Computed values

huntite-type lanthanum ferroborate by r2SCAN+U -> E_above_hull 15 meV atom⁻¹, ρ 4.36 g/cm3
Ge3LaPt6Si (P-6m2) by r²SCAN -> interband contribution to ε2 at 3 eV 13, interband contribution to ε2 at 5 eV 9.6
Au5GeMg4 (P4/mmm) by r²SCAN -> N_5d(EF) of Au in states/(eV·Au atom) 0.054, N_4s(EF) of Ge in states/(eV·Ge atom) 0.031, N_4p(EF) of Ge in states/(eV·Ge atom) 0.49
barium cuprate (Cmcm) by r²SCAN -> Néel temperature 33 K, mean-field critical temperature 88 K, Curie–Weiss temperature 46 K, total magnon bandwidth W_mag 80 meV, fastest spin-wave speed 9.7 km s⁻¹